| Compound | Symmetry | Theory | HSE06 refractive index | Birefringence Δn calculated with HSE06 |
|---|---|---|---|---|
| Ti4Ta2O13 | Ima2 | HSE06, on the structure from r2SCANh, of the electrons alone, at long wavelengths | 2.456 | 0.132 |
| rhombohedral Na3Mg6AlP6O24 | R-3c | HSE06, on the structure from r2SCAN, of the electrons alone, at long wavelengths | 1.627 | 0.017 |
| triclinic Ti3Hf2GeO12 | P-1 | HSE06, on the structure from r2SCAN, of the electrons alone, at long wavelengths | 2.230 | 0.121 |
| monoclinic Ta2YO5N | Pc | HSE06, on the structure from HSEsol, of the electrons alone, at long wavelengths | 2.231 | 0.036 |
| orthorhombic Lu2W3O12 (lutetium tungsten oxide) | Pba2 | HSE06, on the structure from r2SCANh, of the electrons alone, at long wavelengths | 1.747 | 0.041 |